[SevenNet-0 (machine-learned potential)] Ba2LiAgCu2As4 (P-4m2): energy of mixing from BaAgCuAs2 and BaLiCuAs2 in the P4/nmm structure = -5.486 meV/atom